{"formula": "underdense amorphous InGaZnO₄ of density 5.24 g/cm³", "case": "O atom (bonded to 1 In, 1 Ga and 1 Zn; 2.68 Å from the defect) at an O vacancy holding two H (charge 0; as two H on metals; the missing O was bonded to 2 Ga and 2 Zn; nearest metals Ga at 1.8 Å, Zn at 2.1 Å, Ga at 2.7 Å, Zn at 2.7 Å and Zn at 3.6 Å)", "xc": "HSE06 on r2SCAN geometries", "remark": "such values missed their lab check; a learned potential made the glass; includes a lasting rearrangement of the glass", "¹⁷O NMR quadrupolar coupling parameter C_Q [MHz]": 5.58}